Calculated properties

Task: estimate the optB88-vdW//rev-vdW-DF2 result for the reaction Al(C2H5)(acac)* → Al(C2H5)* + acac* on Al-terminated θ-CuAl2(001) (acac: acetylacetonate) (remark: this method puts whole depositions too far uphill; the surface itself rearranges).
Answer: ΔE of reaction with adsorbates at infinite separation 0.59 eV

Task: estimate the HSE06-D3(BJ)//r2SCAN+rVV10 result for the reaction O-H* + HfCp(NMe2)3 → O-Hf(C5H5)(NMe2)2* + HNMe2 (HfCp(NMe2)3 = (cyclopentadienyl)tris(dimethylamido)hafnium) at a full inhibitor layer of butanoic acid (bound by nPrCOOH + OH* → C4H7O2* + H2O; 3.4 per nm²) on a-SiO2 slab with 4.1 surface OH per nm² (1.45 nm² supercell) (remark: not checked against measurements; one patch of a glass that a learned potential made; the separated products may be too high; the slab has a lower form).
Answer: reaction energy between isolated reactants and isolated products 0.10 eV

Task: estimate the optB88-vdW//rev-vdW-DF2 result for the reaction Ti(N(CH3)2)* → Ti* + N(CH3)2* on Si/Ti-terminated C54-TiSi2(131) (axes a < b < c) (remark: this method puts whole depositions too far uphill).
Answer: ΔE of reaction with adsorbates at infinite separation 0.62 eV

Task: estimate the RPBE//rev-vdW-DF2 result for the elementary reaction SiH3SiH2* → SiH3* + SiH2* on the Sc–Si termination of ScSi(010) (indices for a cell with c < a < b) (remark: not checked against measurements; the program warned about an electronic state).
Answer: ΔE of reaction with adsorbates at infinite separation -0.07 eV

Q: What does optB88-vdW//rev-vdW-DF2 give for the reaction RuO* → Ru* + O* on Ru(10-11) (remark: this method puts whole depositions too far uphill)?
A: The ΔE of reaction with adsorbates at infinite separation is -0.29 eV.

Task: estimate the rev-vdW-DF2 result for the C2H5* → CH3* + CH2* step on the Al-terminated (110) facet of γ-TiAl (remark: not checked against measurements).
Answer: ΔE of reaction with adsorbates at infinite separation -0.17 eV

Task: estimate the optB88-vdW//rev-vdW-DF2 result for the reaction MoOF* → MoF* + O* on Mo(110) precovered with 8.9 C per nm² (1.12 nm² cell) (remark: this method puts whole depositions too far uphill; the surface itself rearranges; the layer rearranges into a higher form than its reference, and a lower one may exist; an adsorbed state may be short-lived; the layer has a lower arrangement that the search missed; may include a further rebuilding of the surface).
Answer: ΔE of reaction with adsorbates at infinite separation -0.82 eV

Q: What does rev-vdW-DF2 give for the dissociation of Al(CH3CH(CH2)CH3)2Cl* into Al(CH3CH(CH2)CH3)2* and Cl* on Al/Ir-terminated IrAl(110) (remark: this method puts whole depositions too far uphill; an adsorbate has partly split)?
A: The ΔE of reaction with adsorbates at infinite separation is 0.10 eV.

Q: What does r2SCAN+rVV10//rev-vdW-DF2 give for the reaction Al(N(CH3)2)3* + TiF4* → Al(N(CH3)2)3F* + TiF3* on Al-terminated Al3Ti(110) (remark: this method puts whole depositions too far uphill; may include the slab's own magnetism)?
A: The ΔE of reaction with adsorbates at infinite separation is 0.81 eV.

Q: What does RPBE//rev-vdW-DF2 give for Si3H8* → SiH3SiHSiH3* + H* on the Ni/Si-terminated NiSi(010) surface (lattice parameters b < a < c) (remark: not checked against measurements; an adsorbate has partly split; the surface itself rearranges; a bond is so stretched that an adsorbate may be little more than its pieces)?
A: The ΔE of reaction with adsorbates at infinite separation is -0.67 eV.

Task: estimate the r2SCAN+rVV10//rev-vdW-DF2 result for the reaction CH4* → CH3* + H* on Si-terminated ZrSi2(021) (axes c < a < b) (remark: not checked against measurements).
Answer: ΔE of reaction with adsorbates at infinite separation -0.98 eV

Q: What does r2SCAN+rVV10 give for the reaction N-H* + APTES → N-Si(OEt)2(C3H8N)* + EtOH (APTES = (3-aminopropyl)triethoxysilane) on NH2/NH-terminated amorphous Si3N4 (4.3 NH2/nm², 4.3 NH/nm²) (1.16 nm² supercell) (remark: not checked against measurements; its edge-sharing tetrahedra may be unusually reactive; one patch of a glass that a learned potential made; the slab has a lower form)?
A: The energy of the adsorbed products relative to the separated reactants is -0.57 eV, the reaction energy between isolated reactants and isolated products is 0.10 eV, the ΔE_rxn (separated reactants → separated products, surface annealed) is -0.16 eV and the desorption energy of the gaseous by-product is 0.67 eV.

Q: What does rev-vdW-DF2 give for the CH2C(O)O* + O* → CHC(O)O* + OH* step on the (111) surface of Rh (remark: not checked against measurements)?
A: The ΔE of reaction with adsorbates at infinite separation is 0.55 eV.

Task: estimate the RPBE//rev-vdW-DF2 result for CHNH2(ads) → CHNH(ads) + H(ads) on Si-terminated tetragonal MoSi2(112) (remark: not checked against measurements; the surface itself rearranges).
Answer: ΔE of reaction with adsorbates at infinite separation -0.15 eV

Q: What does r2SCAN+rVV10 give for the reaction MoOF4 → MoOF3* + F* on amorphous RuO2 film on Ru(0001) bearing 3.8 OH/nm² (model of the native oxide on Ru) (1.57 nm² supercell) (remark: not checked against measurements; one patch of a glass that a learned potential made)?
A: The energy of the adsorbed products relative to the separated reactants is -1.24 eV.

Task: estimate the ωB97M-V//r2SCAN+rVV10 result for the reaction Ga(CH3)3(g) + H* → Ga(CH3)2* + CH4(g) (exchange with a surface group; the molecule's C atom bonds to the surface group's H atom, and the rest of the molecule stays on the surface) at a surface N adatom on GaN(0001)-(2×2):H with N adatoms (1.05 nm² surface cell) (remark: not checked against measurements).
Answer: energy of the separated products relative to the separated reactants -0.87 eV, reaction energy from separated reactants to adsorbed products, before desorption -1.18 eV and desorption energy of the gaseous product 0.30 eV

Task: estimate the RPBE//rev-vdW-DF2 result for the reaction W(CH3C(CH2)(CH3)N)((CH3)3CN)(N(CH3)2)2* → W((CH3)3CN)(N(CH3)2)2* + CH3C(CH2)(CH3)N* on Si-terminated tetragonal WSi2(112) (remark: this method puts whole depositions too far uphill).
Answer: ΔE of reaction with adsorbates at infinite separation -1.45 eV

Q: What does RPBE//rev-vdW-DF2 give for the reaction P2* → 2 P* on Ni-terminated δ-Ni2Si(100) (axes b < a < c) (remark: not checked against measurements; the surface itself rearranges)?
A: The ΔE of reaction with adsorbates at infinite separation is -0.84 eV.

Task: estimate the r2SCAN+rVV10 result for the reaction B-O + HCl → B-Cl + H-O of one molecule with one B-O bond in Si28B6P4O75 glass (a borophosphosilicate with Si, B and P in the atomic proportions 14:3:2) (mean value for 3 representative bonds) (remark: this method missed its lab check on reaction energies; the glass is a bond-switching model; at some sites the attacked bond doesn't fully break).
Answer: net reaction energy E_rxn (reference: molecule in vacuum and empty glass matrix, negative values favorable) 0.44 eV

Q: What does RPBE//rev-vdW-DF2 give for the reaction CH2NH* → CH2* + NH* on Al-terminated RuAl(100) (remark: not checked against measurements)?
A: The ΔE of reaction with adsorbates at infinite separation is 0.23 eV.

Q: What does rev-vdW-DF2 give for the Ir(211) surface reaction between an adsorbed hfac ligand and H2O* that produces H(hfac)* and OH* (Hhfac: hexafluoroacetylacetone (enol), hfac: hexafluoroacetylacetonate) (remark: not checked against measurements)?
A: The ΔE of reaction with adsorbates at infinite separation is -0.32 eV.

Q: What does RPBE//r2SCAN+rVV10 give for the reaction AsH* → As* + H* (decomposition of an adsorbed fragment; the group's H moves to a surface Si atom that is two bonds from its site) bridging the two atoms of one dimer (Si and Si) on otherwise uncovered silicon (001) surface with 2×1 periodicity (2.36 nm² surface cell) (remark: not checked against measurements; its electronic state is in doubt; the path was followed in a higher electronic state)?
A: The energy change of the reaction is -0.10 eV.

Task: estimate the optB88-vdW//rev-vdW-DF2 result for the reaction SiH2F* → SiHF* + H* on Si-terminated NbSi2(10-12) (remark: not checked against measurements; the surface itself rearranges).
Answer: ΔE of reaction with adsorbates at infinite separation -0.37 eV

Q: What does rev-vdW-DF2 give for Pt(CH3)(ads) → Pt(ads) + CH3(ads) on PtSi(011) (Si termination, axis order b < a < c) (remark: this method puts whole depositions too far uphill)?
A: The ΔE of reaction with adsorbates at infinite separation is -0.53 eV.